Calculated properties

Crystal & Case & Method & Remark & Initial-state oxygen 1s core-electron binding energy minus its mean value in the film without defects [eV] & O 1s binding energy shift without final-state effects, relative to the same atom in the absence of the defect [eV] \\
\hline
amorphous InGaZnO4 & O atom (bonded to 2 Ga and 1 Zn; 3.82 Å from the defect) at interstitial H (charge -1; as H on metal; nearest metals Ga at 1.8 Å, In at 2.0 Å, Ga at 2.9 Å, In at 2.9 Å and In at 3.0 Å) & r2SCAN & not checked against measurements; a learned potential made the glass; usually not the lowest form at this charge; without the cell's charged background, about 0.2 eV higher per unit of positive charge; with the core hole its sign may differ & 0.24 & -0.06 \\
amorphous In-Ga-Zn-O (In:Ga:Zn = 1:1:4) & O atom (bonded to 1 In, 1 Ga and 2 Zn; 3.23 Å from the defect) at an O vacancy (charge +2; the missing O was bonded to 4 Zn; nearest metals Zn at 2.0 Å, Zn at 2.1 Å, Zn at 2.2 Å, Zn at 2.8 Å and Zn at 3.3 Å) & r2SCAN & not checked against measurements; a learned potential made the glass; without the cell's charged background, about 0.2 eV higher per unit of positive charge; with the core hole its sign may differ & 0.21 & 0.11 \\